At the MACE-MPA-0 (machine-learned potential) level, Fe5Co3 in C2/m (+1.2% biaxial strain in the (001) plane) shows a volume of 11.8 Å^3/atom.
According to DFT (LDA), TaSbO5 in No. 38 has an electron effective mass m* of 0.48 mₑ.
At the DFT-r2SCAN level, Cu3Au-type PtCu3 (remark: doubtful) shows an average v_F of 6.410 10⁵ m/s.
According to optB88-vdW, Ga2NP in No. 115 has a volume of 15.9 Å^3/atom.